MN15-L gives Hf substituting for Al in C11b Cr2Al (I4/mmm) (1 in 9) a density of states within about 0.4 eV of the Fermi level of 0.693 states/eV per atom.
DFT-r2SCAN gives a Ge atom occupying a C lattice site (site 3 of 3) in rhombohedral Ti₈C₅ (R-3m) (1 in every 10 substituted) (remark: doubtful: the average over energy may be far from the value at the Fermi level itself, and can even change the other way) a density of states within about 0.4 eV of the Fermi level of 0.510 states/eV per atom.
DFT-r2SCAN predicts that a Fe atom occupying a Cu lattice site (site 1 of 6) in trigonal Co₂NiCu₃ (P3m1) (Fe doping level: 16.7%) has a density of states within about 0.4 eV of the Fermi level of 0.746 states/eV per atom and a largest spin moment on one atom of 2.847 μB.
r2SCAN+SOC gives tetragonal YZrN₂ (P4/mmm) a density of states within about 0.4 eV of the Fermi level of 0.232 states/eV per atom.
AM05 predicts that a neutral Nb vacancy defect in tetragonal Nb₂VSi₂ (P4/mbm) (30-site supercell) has a density of states within about 0.4 eV of the Fermi level of 0.633 states/eV per atom.
DFT (LDA) gives a neutral Te vacancy (3-fold site) in Ti4SnTe8 (I-4m2) (26-atom cell) a density of states within about 0.4 eV of the Fermi level of 0.753 states/eV per atom, a spin polarisation near the Fermi level of 22.89 %, a net spin moment of the cell of 5.469 μB and a largest spin moment on one atom of 0.912 μB.
WC gives tetragonal TiMoN (P4/nmm) a density of states within about 0.4 eV of the Fermi level of 0.572 states/eV per atom.
BEEF-vdW predicts that a Cr atom occupying a Ti lattice site in C15 TiCo₂ (Fd-3m) (1 in every 8 substituted) has a density of states within about 0.4 eV of the Fermi level of 1.428 states/eV per atom, a spin polarisation near the Fermi level of -28.92 %, a net spin moment of the cell of 13.9 μB and a largest spin moment on one atom of 2.717 μB.
mTASK gives a neutral Ru vacancy defect in tetragonal Cs₂RuCl₂Br₄ (I4/mmm) (36-site supercell) a density of states within about 0.4 eV of the Fermi level of 0.310 states/eV per atom, a spin polarisation near the Fermi level of -64.50 %, a net spin moment of the cell of 6 μB and a largest spin moment on one atom of 1.651 μB.
HSEsol gives trigonal V₃Ag₂SbS₆ (P31m) a density of states within about 0.4 eV of the Fermi level of 0.398 states/eV per atom.
HSE12 predicts that a neutral H interstitial defect in tetragonal Hf₅Al₁₁ (P4mm) (32-site supercell) has a density of states within about 0.4 eV of the Fermi level of 0.245 states/eV per atom.
rMS-RPBEl gives monoclinic Ni₆AuZn₅ (P2/m) a density of states within about 0.4 eV of the Fermi level of 0.458 states/eV per atom.
DFT-r2SCAN predicts that a B atom occupying an O lattice site in anti-ThCr2Si2-type La₂BiO₂ (B doping level: 25%) has a density of states within about 0.4 eV of the Fermi level of 0.304 states/eV per atom.
HISS gives a neutral Pt vacancy defect (site 1 of 4) in monoclinic Pt₂Cu₃ (Pm) (30-site supercell) a density of states within about 0.4 eV of the Fermi level of 0.297 states/eV per atom.
vdW-DF2 predicts that hexagonal Ru₃Rh (P6₃/mmc) has a density of states within about 0.4 eV of the Fermi level of 0.963 states/eV per atom.
DFT-r2SCAN predicts that tetragonal LaZnSi (I4₁md) has a density of states within about 0.4 eV of the Fermi level of 0.587 states/eV per atom.